Within PET-OMat-S (machine-learned potential), Na$_{2}$AgAuSe$_{2}$ (P$\bar{6}$m2, hexagonal) is found to have a min. optical phonon freq. at Γ (imag. as negative) of 17.99 1/cm. LuInCr$_{2}$O$_{8}$ (P$\bar{3}$m1, trigonal) was studied in optB88-vdW, where its min. optical phonon freq. at Γ (imag. as negative) equals -54.10 1/cm. Y$_{5}$P$_{4}$Sb (R$\bar{3}$m, rhombohedral) was studied in PET-OMAD-S (machine-learned potential), where its min. optical phonon freq. at Γ (imag. as negative) equals 71.46 1/cm. Co$_{5}$CuP (P4/mmm, tetragonal) was studied in SevenNet-l3i5 (machine-learned potential), where its min. optical phonon freq. at Γ (imag. as negative) equals 127.7 1/cm.